{"formula": "cobalt", "sg": "P6/mmm", "case": "(11-20) face, film 9.7 angstroms in thickness", "xc": "HSE06", "magnetization M [μ_B/atom]": 1.93}
{"formula": "beta-RbCrCl3", "sg": "C2/m", "case": "(100) face, film 6.0 angstroms in thickness", "xc": "PBEsol", "remark": "not the ground state", "magnetization M [μ_B/atom]": 0.80}
{"formula": "TiCoAl2", "case": "(11-20) film, about 8 Å thick (on the ordered crystal's own axes), with Cu for the outermost Al", "xc": "r2SCAN", "remark": "doubtful: the run may have ended in a false, metastable or unconverged electronic or spin state", "magnetization M [μ_B/atom]": 0.52}
{"formula": "MnTe", "sg": "F-43m", "xc": "SCAN+rVV10", "magnetization M [μ_B/atom]": 2.50}
{"formula": "Y2CoAl intermetallic", "sg": "P4/mmm", "case": "(110) face, film 7.2 angstroms in thickness", "xc": "r2SCAN", "magnetization M [μ_B/atom]": 0.16}
{"formula": "CrPd3Au intermetallic", "sg": "C2/c", "case": "(001) face, film 6.8 angstroms in thickness", "xc": "PBEsol", "remark": "not the ground state", "magnetization M [μ_B/atom]": 0.74}
{"formula": "Mn2Fe intermetallic", "sg": "C2/m", "case": "(110) face, film 11.7 angstroms in thickness", "xc": "PBEsol", "remark": "doubtful", "magnetization M [μ_B/atom]": 0.13}
{"formula": "hexagonal Gd2O3", "sg": "P-3m1", "case": "(11-20) surface, 5.6 Å film", "xc": "PBEsol", "magnetization M [μ_B/atom]": 2.80}
{"formula": "SrRuOsO6", "sg": "P312", "xc": "r2SCAN", "magnetization M [μ_B/atom]": 0.00}
{"formula": "CoPd2 intermetallic", "sg": "I4/mmm", "case": "(001) face, film 5.5 angstroms in thickness", "xc": "SOGGA", "magnetization M [μ_B/atom]": 0.94}
{"formula": "IrF4", "sg": "Fdd2", "case": "(100) surface, 14.0 Å film", "xc": "HISS", "magnetization M [μ_B/atom]": 0.33}
{"formula": "Mn2Fe5Al intermetallic", "sg": "I4/mmm", "xc": "HISS", "remark": "doubtful: the run may have ended in a false, metastable or unconverged electronic or spin state", "magnetization M [μ_B/atom]": 2.16}
{"formula": "Mg2FeGa3 intermetallic", "sg": "Cmcm", "xc": "r2SCAN", "magnetization M [μ_B/atom]": 0.35}
{"formula": "Hf2CrIr intermetallic", "sg": "P4/mmm", "xc": "optPBE-vdW", "magnetization M [μ_B/atom]": 0.22}
{"formula": "FePt2Au intermetallic", "sg": "R-3m", "case": "(11-20) face, film 6.9 angstroms in thickness", "xc": "HSE06", "magnetization M [μ_B/atom]": 1.02}
{"formula": "Pt4NiGa intermetallic", "sg": "Cmmm", "case": "(100) face, film 7.8 angstroms in thickness", "xc": "BLYP", "magnetization M [μ_B/atom]": 0.15}